First-principles data

Sc₇Ir₂S₂ (space group Imm2); DFT (r2SCAN); Sc 3d orbital occupancy per atom: 1.8; centre of gravity of the occupied Sc 3d states with respect to the Fermi energy: -2.09 eV; Ir 5d orbital occupancy per atom: 8.1; centre of gravity of the occupied Ir 5d states with respect to the Fermi energy: -3.03 eV; S 3p orbital occupancy per atom: 4.8; centre of gravity of the occupied S 3p states with respect to the Fermi energy: -5.14 eV
K₂CoWO₂(PO₄)₂ (space group P4₁2₁2); r2SCAN+U; K 3p orbital occupancy per atom: 6.0; occupied K 3p band center relative to the valence band maximum: -12.01 eV; Co 3d orbital occupancy per atom: 7.2; occupied Co 3d band center relative to the valence band maximum: -2.13 eV; W 5d orbital occupancy per atom: 3.0; occupied W 5d band center relative to the valence band maximum: -5.10 eV
V4W5Mo (space group C2/m); DFT (r2SCAN); V 3d orbital occupancy per atom: 3.9; centre of gravity of the occupied V 3d states with respect to the Fermi energy: -1.52 eV; W 5d orbital occupancy per atom: 5.0; centre of gravity of the occupied W 5d states with respect to the Fermi energy: -2.53 eV; Mo 4d orbital occupancy per atom: 5.3; centre of gravity of the occupied Mo 4d states with respect to the Fermi energy: -2.44 eV
Ba3AgSi2O8 (space group C2/m); DFT (r2SCAN); O 2p orbital occupancy per atom: 5.3; occupied O 2p band center relative to the valence band maximum: -2.16 eV